Computed values

When Ba2Ir2In (C2/c, No. 15) is calculated with r²SCAN (remark: metallic, and in good metals electrons carry most of the heat), the Pugh ratio (K/G) is 2.39, the speed of sound (longitudinal) is 3.17 km s⁻¹, the transverse acoustic velocity is 1.65 km s⁻¹, the v_m is 1.84 km s⁻¹, the Debye characteristic temperature is 182 K and the amorphous limit of the lattice thermal conductivity is 0.40 W/mK. When La8P3SeS4 (R-3m, No. 166) is calculated with r2SCAN+rVV10, the zz component of the P electric-field-gradient tensor in its principal axis system is -0.41 ×10²¹ V/m², the η_Q(P) is 0.48, the zz component of the Se electric-field-gradient tensor in its principal axis system is 1.45 ×10²¹ V/m² and the η_Q(Se) is 0.00. When Na4LiCoF8 (Cmmm) is calculated with r2SCAN+U, the formation energy from the elements is -2.77 eV per atom. When Bi2ZnO6 (P-31m, No. 162) is calculated with r²SCAN, the K_0 is 122 GPa.